The (001) surface of high-temperature clinoenstatite (MgSiO<sub>3</sub>) (7.4-Å-thick slab) was studied in HSE06@PBE, where its calculated direct gap E<sub>g</sub>,dir equals 5.064 eV. When bulk MgSiO3 (enstatite, Pbca) is measured, the band gap is 8.8 eV (300 K, normal-incidence specular reflectance).

Within r2SCAN, the (001) surface of hafnium tantalum carbide (HfTa<sub>2</sub>C<sub>3</sub>) (Immm) (19.2-Å-thick slab) is found to have a surface energy per unit area of 3.87 J/m2.

Within PBE, indium on the tin site (site 3 of 3) in Sn<sub>3</sub>HfS<sub>7</sub>Se (Pm) (substitution level 1/6) (remark: doubtful: it includes the strain energy of another functional's geometry) is found to have an energy of substitution of 0.20 eV.

Within r2SCAN, the (010) surface of cobalt nickel silicide (CoNiSi<sub>2</sub>) (Pmc2<sub>1</sub>) (11.5-Å-thick slab) is found to have an electronic DOS in a window of about ±0.2 eV centered on the Fermi energy of 0.443 states/eV per atom.

Within PBE, the (0001) surface of beta-Ge3N4 (P63/m) (7.8 Å film) is found to have an EA of 5.31 eV.

Within PBEsol, the (100) surface of TiSnO4 (I-4m2) (3.8 Å film) is found to have a mean nearest-neighbor separation of 1.901 Å, a film thickness measured between the outermost atomic centers of 3.048 Å and a smallest interatomic separation of 1.776 Å.

A 2D sheet of hafnium vanadium selenide (Hf<sub>2</sub>VSe<sub>6</sub>) (C2/m) (number of layers: 1) was studied in PBE+D3(BJ), where its work function Φ equals 5.43 eV.

intermetallic Nb<sub>2</sub>Mn(0001) surface (P-3m1) (14.2-Å-thick slab) was studied in LDA (remark: doubtful), where its work function Φ equals 3.77 eV.